Simulation summary

Formula	Symmetry	Method	E_coh (AFQMC) [eV atom⁻¹]	Relative correlation contribution to the cohesive energy [%]	expt.
CaBe₂P₂	P-3m1, trigonal	AFQMC on cohesion (with the RPA's size correction)	4.05	36	-
AlSb	-	AFQMC on cohesion (with the RPA's size correction)	3.49	47	cohesive energy = 3.52 eV per atom
CdCN2	R-3m	AFQMC on cohesion (with the RPA's size correction)	4.52	44	-
CaCN₂	R-3m, rhombohedral	AFQMC on cohesion (with the RPA's size correction)	5.706	36	-